Computed values

ferroelectric Pca2_1 Hf0.5Zr0.5O2(001) film sandwiched between O-terminated IrO2(100) electrodes under short-circuit conditions, 8 cation planes thick, ordered alloy, rutile IrO2 strained to fit the film, abrupt single-domain model, polarization counted from cubic fluorite, with 1 O removed for each outermost cation at its top interface, polarized toward the top interface
functional: HSE06 band edges on the r2SCAN+rVV10 line-up
remark: this method missed its lab check; some inner layers became tetragonal or distorted; an electrode reconstructed
electron SBH at the interface on the tail side of the polarization vector: 4.04 eV
n-type Schottky barrier with polarisation pointing towards the interface: 2.09 eV
Φ_p (P pointing away from the interface): 1.73 eV
φ_Bp at the interface where P points from the film into the electrode: 3.67 eV

wurtzite Al0.67Sc0.33N(0001) thin-film capacitor with its top and bottom Mo(110) electrodes shorted together, 8 cation planes thick, ordered alloy with zigzag chains of the rarer cation, bcc Mo strained to fit the film, abrupt single-domain model, with Sc in place of all the outermost cations at its top interface, polarized away from the top interface
functional: TASK on r2SCAN+rVV10 geometries
remark: the same calculation in HSE06 missed its lab check; carriers spilled into the film in r2SCAN+rVV10, so barriers and fields reflect a pinned band edge, not the interface
electron SBH at the interface on the tail side of the polarization vector: -0.40 eV
n-type Schottky barrier with polarisation pointing towards the interface: 1.95 eV
Φ_p (P pointing away from the interface): 4.52 eV
φ_Bp at the interface where P points from the film into the electrode: 2.17 eV

a shorted capacitor of wurtzite Al0.67Sc0.33N (0001) between Ti-ended TiN(111) electrodes, 8 cation planes thick, ordered alloy with zigzag chains of the rarer cation, rock-salt TiN strained to fit the film, abrupt single-domain model, with Mo in place of the metal of the electrode's first plane at its top interface, polarized away from the top interface
functional: PBEsol on r2SCAN+rVV10 geometries
remark: the same calculation in HSE06 missed its lab check; the electrode is strained by up to 5.6%; an electrode reconstructed
electron SBH at the interface on the tail side of the polarization vector: 0.67 eV
n-type Schottky barrier with polarisation pointing towards the interface: 1.42 eV
Φ_p (P pointing away from the interface): 2.21 eV
φ_Bp at the interface where P points from the film into the electrode: 1.46 eV

orthorhombic (Pca2_1) HfO2(111) ferroelectric capacitor with Ru(0001) electrodes at zero bias, 6 cation planes thick, hcp Ru strained to fit the film, abrupt single-domain model, polarization counted from cubic fluorite, with 1/2 O removed and 1/2 N added for each outermost cation at its top interface, polarized away from the top interface
functional: PBEsol on r2SCAN+rVV10 geometries
remark: the same calculation in HSE06 missed its lab check
electron SBH at the interface on the tail side of the polarization vector: 1.77 eV
n-type Schottky barrier with polarisation pointing towards the interface: 2.04 eV
Φ_p (P pointing away from the interface): 2.61 eV
φ_Bp at the interface where P points from the film into the electrode: 2.34 eV

a shorted capacitor of wurtzite Al0.67Sc0.33N (0001) between Nb(111) electrodes, 8 cation planes thick, ordered alloy with zigzag chains of the rarer cation, bcc Nb strained to fit the film, abrupt single-domain model
functional: RPBE on r2SCAN+rVV10 geometries
remark: the same calculation in HSE06 missed its lab check; the electrode is strained by up to 5.3%
electron SBH at the interface on the tail side of the polarization vector: 0.97 eV
n-type Schottky barrier with polarisation pointing towards the interface: 0.75 eV
Φ_p (P pointing away from the interface): 1.97 eV
φ_Bp at the interface where P points from the film into the electrode: 2.19 eV

a shorted capacitor of tetragonal (P4mm) PbTiO3 (001) between Cu(001) electrodes, 16 cation planes thick, ending in TiO2 below and PbO above, fcc Cu strained to fit the film, abrupt single-domain model, polarized toward the top interface, reached by spontaneous reversal from the opposite polarity
functional: HSE06 band edges on the r2SCAN+rVV10 line-up
remark: this method missed its lab check; the electrode is strained by up to 8.7%; a band edge is near the Fermi level in r2SCAN+rVV10, so carriers may spill into the film
electron SBH at the interface on the tail side of the polarization vector: 1.39 eV
n-type Schottky barrier with polarisation pointing towards the interface: 0.70 eV
Φ_p (P pointing away from the interface): 1.51 eV
φ_Bp at the interface where P points from the film into the electrode: 2.20 eV

ferroelectric Pca2_1 Hf0.5Zr0.5O2(001) film sandwiched between N-terminated TiN(111) electrodes under short-circuit conditions, 8 cation planes thick, ordered alloy, rock-salt TiN strained to fit the film, abrupt single-domain model, polarization counted from cubic fluorite, with 1 O added for each outermost cation at its top interface, polarized away from the top interface
functional: spin-polarized r2SCAN+rVV10 on geometries relaxed without spin
remark: the same calculation in HSE06 missed its lab check; an electrode reconstructed; sensitive to spin
electron SBH at the interface on the tail side of the polarization vector: 3.68 eV
n-type Schottky barrier with polarisation pointing towards the interface: 4.37 eV
Φ_p (P pointing away from the interface): 0.95 eV
φ_Bp at the interface where P points from the film into the electrode: 0.26 eV

ferroelectric Pca2_1 Hf0.5Zr0.5O2(001) film sandwiched between Ta-terminated TaN(111) electrodes under short-circuit conditions, t = 8 cation planes, cation-ordered alloy, rock-salt TaN strained to lattice-match the film, sharp single-domain model, P measured from the cubic fluorite phase, 1/2 O vacancies per outermost cation at the top interface, P directed away from the top interface
functional: RPBE on r2SCAN+rVV10 geometries
remark: the same calculation in HSE06 missed its lab check; an electrode reconstructed
electron SBH at the interface on the tail side of the polarization vector: 1.12 eV
n-type Schottky barrier with polarisation pointing towards the interface: 1.66 eV
Φ_p (P pointing away from the interface): 3.05 eV
φ_Bp at the interface where P points from the film into the electrode: 2.51 eV

wurtzite Zn0.67Mg0.33O(0001) thin-film capacitor with its top and bottom Cu(111) electrodes shorted together, thickness 8 cation planes, cation-ordered alloy (zigzag chains of the less abundant cation), fcc-Cu strained in plane to the ferroelectric, atomically sharp interfaces, monodomain
functional: LDA on r2SCAN+rVV10 geometries
remark: the same calculation in HSE06 missed its lab check; a band edge is near the Fermi level in r2SCAN+rVV10, so carriers may spill into the film
electron SBH at the interface on the tail side of the polarization vector: -0.06 eV
n-type Schottky barrier with polarisation pointing towards the interface: 0.21 eV
Φ_p (P pointing away from the interface): 1.71 eV
φ_Bp at the interface where P points from the film into the electrode: 1.45 eV

ferroelectric Pca2_1 Hf0.5Zr0.5O2(001) film sandwiched between O-terminated RuO2(100) electrodes under short-circuit conditions, 8 cation planes thick, ordered alloy, rutile RuO2 strained to fit the film, abrupt single-domain model, polarization counted from cubic fluorite, with 1/2 N added for each outermost cation at its top interface, polarized toward the top interface
functional: spin-polarized r2SCAN+rVV10 on geometries relaxed without spin
remark: the same calculation in HSE06 missed its lab check; sensitive to spin
electron SBH at the interface on the tail side of the polarization vector: 3.76 eV
n-type Schottky barrier with polarisation pointing towards the interface: 3.30 eV
Φ_p (P pointing away from the interface): 0.91 eV
φ_Bp at the interface where P points from the film into the electrode: 1.37 eV

a shorted capacitor of tetragonal (P4mm) BaTiO3 (001) between Pt(001) electrodes, 17 cation planes thick, ending in BaO, fcc Pt strained to fit the film, abrupt single-domain model, with Sr in place of all the outermost cations at its top interface, polarized toward the top interface
functional: r2SCAN+rVV10
remark: the same calculation in HSE06 missed its lab check
electron SBH at the interface on the tail side of the polarization vector: 0.68 eV
n-type Schottky barrier with polarisation pointing towards the interface: 0.57 eV
Φ_p (P pointing away from the interface): 1.55 eV
φ_Bp at the interface where P points from the film into the electrode: 1.66 eV

a shorted capacitor of polar (Pca21) ZrO2 (001) between W(110) electrodes, 8 cation planes thick, bcc W strained to fit the film, abrupt single-domain model, polarization counted from cubic fluorite, with 1 O removed for each outermost cation at its top interface, polarized toward the top interface
functional: PBEsol on r2SCAN+rVV10 geometries
remark: the same calculation in HSE06 missed its lab check
electron SBH at the interface on the tail side of the polarization vector: 1.16 eV
n-type Schottky barrier with polarisation pointing towards the interface: 0.40 eV
Φ_p (P pointing away from the interface): 2.70 eV
φ_Bp at the interface where P points from the film into the electrode: 3.46 eV